Simulation summary

* a-InGaZnO4 obtained at a quenching rate of 3 K ps⁻¹, O atom (bonded to 2 Ga and 1 Zn; 3.16 Å from the defect) at an O vacancy (charge 0; the missing O was bonded to 2 Ga and 1 Zn; nearest metals Zn at 1.4 Å, Ga at 1.6 Å, Ga at 2.6 Å, Ga at 3.2 Å and Zn at 3.5 Å): DFT (r2SCAN) (remark: not checked against measurements; a learned potential made the glass; with the core hole its sign may differ) initial-state O 1s binding-energy shift (relative to its element's mean in the defect-free film) -0.12 eV, initial-state O 1s binding-energy shift (relative to the same atom without the defect) -0.14 eV